Formula	Symmetry	Functional	Remark	Mixing energy relative to Ir and Cu in the Fm-3m structure [meV per atom]
CuIr	P4/mmm	RPBE	doubtful: it includes the strain energy of another functional's geometry	269.9